ScHf3Zn8 [P3m1] by DFT-r2SCAN → magnetisation 0.22 T, spin polarisation at Fermi level 19 %
orthorhombic Mn3Pt5 [Cmmm] by DFT-r2SCAN → magnetisation 0.42 T, spin polarisation at Fermi level -18 %
tetragonal MnFe2AuN [P4/mmm] by DFT-r2SCAN → magnetisation 1.74 T, spin polarisation at Fermi level -51 %
orthorhombic La2MnN4 [Pnma] by DFT-r2SCAN → magnetisation 0.12 T, spin polarisation at Fermi level 100 %
monoclinic KLiAgF6 [C2] by DFT-r2SCAN → magnetisation 0.083 T
orthorhombic SrCuZn2F8 [Cmmm] by r2SCAN+U → magnetisation 0.073 T
Cs3CePu2Te6 [C2/m] by r2SCAN+rVV10 → magnetisation 0.26 T
triclinic C12H24Cl4CuN6O8S2 [P-1] by r2SCAN+rVV10 → magnetisation 0.021 T
trigonal Fr3KHg2F9 [P-3m1] by DFT-r2SCAN → magnetisation 0.038 T, spin polarisation at Fermi level -100 %
rhombohedral Li5Ce3S8 [R-3m] by DFT-r2SCAN → magnetisation 0.035 T, spin polarisation at Fermi level 100 %
tetragonal Hf2FeIr9 [P4/mmm] by DFT-r2SCAN → magnetisation 0.20 T, spin polarisation at Fermi level 21 %
VNi4Rh2 [P1] by DFT-r2SCAN → magnetisation 0.26 T, spin polarisation at Fermi level -42 %
tetragonal SrAm2Se4 [I-42d] by r2SCAN+rVV10 → magnetisation 0.79 T, spin polarisation at Fermi level 100 %
HfTa2Ru3 [P4/mmm] by DFT-r2SCAN → magnetisation 0.12 T, spin polarisation at Fermi level 62 %
triclinic Ni7PdPt4 [P-1] by DFT-r2SCAN → magnetisation 0.58 T, spin polarisation at Fermi level -72 %
MnAm6Si2S14 [P3] by DFT-r2SCAN → magnetisation 0.95 T, spin polarisation at Fermi level 100 %